Computed values

formula  system  functional  remark  ¹⁷O quadrupole coupling C_Q (eQV_zz/h) [MHz]  quadrupole asymmetry parameter η
amorphous In-Zn oxide (In:Zn = 1:1)  O atom (bonded to 2 In and 2 Zn; 3.80 Å from the defect) at interstitial H (charge -1; as a hydroxyl; nearest metals Zn at 2.3 Å, In at 2.5 Å, Zn at 2.5 Å, Zn at 2.7 Å and In at 3.0 Å)  r2SCAN meta-GGA  such values missed their lab check; a learned potential made the glass; it may ionize in a larger cell; metals trap two of the electrons, and in HSE06 such forms are almost never as stable as charge +1; includes a lasting rearrangement of the glass  2.16  0.64
amorphous In-Ga-Zn oxide (In:Ga:Zn = 1:1:2)  O atom (bonded to 1 Ga and 2 Zn; 3.21 Å from the defect) at an O vacancy holding one H (charge +1; as H on metal; the missing O was bonded to 2 Ga and 1 Zn; nearest metals Ga at 1.8 Å, Zn at 2.2 Å, Ga at 2.9 Å, Zn at 3.1 Å and Zn at 3.2 Å)  r2SCAN meta-GGA  such values missed their lab check; a learned potential made the glass; includes a lasting rearrangement of the glass  4.55  0.34